Simulation summary

[SevenNet-0 (machine-learned potential)] HfFeGe (space group I4/mmm): bulk modulus B = 158 GPa
[r2SCAN] Sc₅ZrRh₄ (space group P4/mmm), (110)-oriented surface, 4.5 Å thick film: surface energy σ = 1.50 J m-2
[r2SCAN] Ta5Mo (space group P4/mmm), neutral Ta vacancy (site 1 of 3), 24-atom cell: near-Fermi-level density of states (DOS, window half-width ≈ 0.4 eV) = 1.111 states/eV per atom
[M06-2X] Pb₅S₂SeTe₂ (space group C2/m), V_Te⁰, 30 atoms/cell (remark: doubtful): theoretical maximum bandgap in the neighbourhood of the Fermi energy = 2.425 eV
[HISS] Ti₅MnRh₆ (space group P2/m): near-Fermi-level density of states (DOS, window half-width ≈ 0.4 eV) = 0.432 states/eV per atom, near-EF spin polarization = -0.78 %, maximum local spin moment = 4.442 μB
[r2SCAN] KCuC₂ (space group P4₂/mmc), Na_K, site fraction 1/8: unit-cell parameter a = 4.882 Å, c-axis lattice parameter = 7.338 Å, ⟨d⟩ from the doped site to its 8 NNs = 2.919 Å, relative change in volume per atom = -2.981 %
[HSE06] AlAsO₄ (aluminum arsenate) (space group Cmmm), F_O (next to 2 Al and 1 As), site fraction 1/32: theoretical maximum bandgap in the neighbourhood of the Fermi energy = 2.619 eV, theoretical ε(lowest unoccupied) − ε(highest occupied) = 0.000 eV
[r2SCAN] Rh2MoO6 (space group P42/mnm), (001) surface, 4.5 Å film: vacuum work function = 4.78 eV